crystal	symmetry	method	remark	result
ordered CdSe0.125Te0.875	P-42m	r2SCAN	-	CBM effective mass 0.09 m_e
LuO6Y3	P3m1	DD-RSH-CAM	-	calculated lowest direct band-gap energy E_dir 7.198 eV
Al2CuPd	P4/mmm	MACE-MPA-0 (machine-learned potential)	-	volume 13.8 Å3/atom
ordered In0.5Ga0.25Al0.25As	Pm	HSE06	-	highest Γ-point phonon frequency of the simulation cell 352.4 cm^-1; mixing energy relative to In3AlAs4 and Ga3AlAs4 in the Amm2 structure 18.15 meV/atom
In2S2Se2Zn	C2	B1WC	-	calculated lowest direct band-gap energy E_dir 2.076 eV
VCo3S4	P-43m	PBEsol	-	volume 16.1 Å3/atom
Br2Cl4InLiNa2	P1	HSE06+BSE	-	EB of the lowest-lying direct exciton 1.725 eV; energy of the lowest optically active exciton 3.207 eV; refractive index at 589 nm including excitonic effects 1.867
ordered Ag2Si0.5Ge0.5S3	Cm	LDA	-	calculated band-gap energy 0.00 eV
CaHfK2S4	P2/m	BEEF-vdW	without LO-TO splitting	highest phonon wavenumber at q = 0 (without LO–TO splitting) 305 cm^-1
N3Ta2V	Cm	r2SCAN	-	near-Fermi-level density of states (DOS, window half-width ≈ 0.2 eV) 0.060 states/eV per atom
AgGaMn2Te4	I-42m	PBEsol+SOC	not the ground state	calculated band-gap energy 0.00 eV
Be5NbO6	C2/m	SevenNet-l3i5 (machine-learned potential)	without LO-TO splitting	highest phonon wavenumber at q = 0 (without LO–TO splitting) 1143 cm^-1